First-principles data

[PET-MAD-S 1.6 (machine-learned potential)] Zn2Sn2P3As in C2: K_0 = 64 GPa
[PET-OMat-S (machine-learned potential)] In5P4As in I-4: K_0 = 56 GPa
[rVV10] Ga6Se5S in Cm (remark: doubtful: it relaxed to a cell whose proportions differ from the given one's by over 8%): K_0 = 32 GPa
[HSE06] CaYCuAl in F-43m: K_0 = 52 GPa
[HSE06] Ca2AuCuP2 in P-6m2: K_0 = 75 GPa
[MACE-MPA-0 (machine-learned potential)] CaMg2As2O8 in P-3: K_0 = 71 GPa
[r2SCAN] Mg3BeSe4 in P-43m: K_0 = 57 GPa
[LDA] Ca3InPd4 in Im-3m: K_0 = 89 GPa